Task: estimate the r2SCAN+rVV10 result for a bilayer of Sb₂Te₂Se (remark: this method failed a lab check: work of separation).
Answer: separation work 0.314 J/m²